Computed values

Formula & Space group & Case & Functional & Remark & Result & experimental value \\
\hline
Sb₂Se₂Te & No. 166 & 2D sheet, layer number N = 1 & PBE+D3(BJ) & - & cleavage energy E_cl 0.43 J/m^2 & - \\
Na₂Ag₂SeS & No. 99 & - & DFT-LDA & - & highest phonon frequency at q = 0 for the cell used in the calculation 226.2 cm^-1 & - \\
HfSSe & - & 2D sheet & SCAN & - & E_vac − E_CBM 5.16 eV & - \\
In2GeSiO7 & Cm & neutral O vacancy (site 5 of 5), 33-atom cell & DFT (PBEsol) & - & greatest distance moved by any host atom 0.287 Å & - \\
HfTi2N3 & I4/mmm & (110) surface, 8.7 Å film & DFT (PBEsol) & - & ⟨d_NN⟩ 2.055 Å; height difference between the highest and lowest nuclei in the film 6.659 Å; smallest interatomic separation 1.986 Å & - \\
(11-20)-oriented Ge₃Si surface & No. 160 & 11.8 Å slab, dangling bonds saturated with H & HSE06@PBE & - & theoretical E_gap 1.50 eV & - \\
PdPtPb₈ & No. 21 & - & EAM (force field) & - & highest phonon frequency at q = 0 for the cell used in the calculation 115.9 cm^-1; energy relative to the composition-weighted average of PtPb₄ and PdPb₄ in their Ccce forms 0.112 meV/atom & - \\
Sn₃GeSe₈ & No. 10 & - & r2SCAN+D3(BJ) & - & a 8.982 Å; b-axis lattice constant 3.771 Å; unit-cell parameter c 9.031 Å; theoretical density 5.764 g/cm3; ⟨d_NN⟩ 2.648 Å; β angle of the conventional unit cell 92.94 degrees & - \\
IrIn2 & Fddd & - & DFT (PBEsol) & - & near-Fermi-level density of states (DOS, window half-width ≈ 0.4 eV) 0.547 states/eV per atom & - \\
InGaSSe & No. 187 & neutral Ga-on-In antisite (GaIn), supercell size: 32 atoms & hybrid DFT (HSE06) & - & theoretical largest gap near E_F 1.551 eV; theoretical E_LUMO − E_HOMO 1.551 eV & - \\
ScHgGaO4 & R3m & (11-20) surface, 8.3 Å film & DFT (PBEsol) & - & ⟨d_NN⟩ 1.978 Å; height difference between the highest and lowest nuclei in the film 7.909 Å; smallest interatomic separation 1.832 Å & - \\
BaSrTi₂O₆ & No. 107 & neutral vacant O site (VO) (6-fold site), pure-element reservoirs, 40-atom supercell & DFT (PBE) & - & formation energy E_f 5.10 eV & - \\
SrInCdSb₂ & No. 156 & - & DFT (PBEsol) & - & V/N 30.8 Å3/atom & - \\
(110)-oriented sphalerite-type CdTe surface & - & 6.8-Å-thick slab & DFT (r2SCAN) & - & E_vac − E_CBM 3.60 eV & CdTe (cubic, F-43m): electron affinity = 4.28 eV \\
(11-20)-oriented Al₂PAs surface & No. 160 & 11.9-Å-thick slab & HSEsol & - & IP 5.99 eV & - \\
Zn₃SSeTe & No. 8 & - & PET-MAD-S 1.6+D3(BJ) (machine-learned potential) & - & V/N 23.0 Å3/atom & - \\
(100)-oriented HfTiO₄ surface & No. 5 & 7.3-Å-thick slab & hybrid DFT (HSE06) & - & IP 8.74 eV & - \\
V₆GeSi & No. 200 & neutral Si-on-Ge antisite (Si_Ge), pure-element reservoirs, 32-atom supercell & DFT (PBE) & - & formation energy E_f -0.54 eV & - \\
SnGe4 & Cm & Sb substituting for Sn (site 2 of 2), 1 in 6 & DFT (PBEsol) & - & a 7.194 Å; b-axis lattice constant 4.148 Å; unit-cell parameter c 17.19 Å; mean distance between the dopant and its 4 nearest neighbours 2.643 Å; change in cell volume per atom 0.784 % & - \\
CdGeN₂ & - & (11-20)-oriented film, about 8 Å thick, orientation given in the ordered crystal's axes, with lead in place of the outermost cadmium & DFT-LDA & - & E_vac − E_CBM 4.45 eV & - \\
Al6Ga2Te3Se5 & Pm & - & DFT-LDA & doubtful & average electron effective mass 0.22 m0 & - \\
(001)-oriented delta′-Ti₂N surface & - & 13.2-Å-thick slab & DFT (PBEsol) & - & ⟨d_NN⟩ 2.037 Å; height difference between the highest and lowest nuclei in the film 11.21 Å; smallest interatomic separation 2.003 Å & - \\
α-Sb₂Te₃ & - & 2D sheet, layer number N = 1 & PBE+D3(BJ) & - & hole eff. mass (directional harmonic avg.) 0.220 m0 & - \\
rhombohedral SbI₃ & No. 148 & 2D sheet, 3 monolayers & PBE+D3(BJ) & - & IP 5.98 eV & - \\
ScGa₂AlN₄ & No. 10 & - & DFT (PBEsol) & doubtful & hole eff. mass (directional harmonic avg.) 0.586 m0 & - \\
(100)-oriented CdZn₄Se₅ surface & No. 119 & 8.2-Å-thick slab & DFT (PBEsol) & doubtful: it includes the strain energy of another functional's geometry & specific surface energy 0.44 J/m^2 & - \\
PtSSe & No. 11 & 2D sheet, 3 monolayers & rev-vdW-DF2 & - & IP 5.08 eV & - \\
B2CS & R3m & - & HSE06@PBE & - & theoretical smallest direct gap 4.050 eV & - \\
(010)-oriented Ge₂NPO surface & No. 9 & 6.2-Å-thick slab & MACE-MPA-0 (machine-learned potential) & - & specific surface energy 0.54 J/m^2 & - \\
Li₃Ag₅ & No. 156 & - & MACE-MPA-0 (machine-learned potential) & - & B_0 45 GPa & - \\
SnPbGe2 & Pmm2 & In substituting for Sn, 12.5% In & PBE+D3 & - & near-Fermi-level density of states (DOS, window half-width ≈ 0.4 eV) 0.233 states/eV per atom & - \\
(110)-oriented CuAu-type MgIn surface & - & 11.6-Å-thick slab & DFT-LDA & - & near-Fermi-level density of states (DOS, window half-width ≈ 0.2 eV) 0.457 states/eV per atom & - \\